Ni2Au (P-3m1) by AM05 => net magnetic moment 0.42 μB/atom
orthorhombic CSe2 (carbon diselenide) (Pbcn, orthorhombic) by rVV10 => energy relative to the P42/mnm structure -13.48 meV/atom